## CsKNaP in P-3m1
HLE16 results
average high-frequency dielectric constant: 4.791
direction-averaged n(0): 2.189

## TaV₂Si₆ in C222
MVS results
density of electronic states g(E) within roughly 0.4 eV on either side of the Fermi level: 0.354 states/eV per atom

## orthorhombic lanthanum yttriate in Pnma, Sr replacing Y, 1 in 8
DFT-HSE06 results
net spin magnetic moment per cell: 1 μB

## Ba₂SeH₂ in P3̄m1, (101̄1) surface, 10.4 Å film
DFT-r2SCAN results
E_vac − E_CBM: 0.52 eV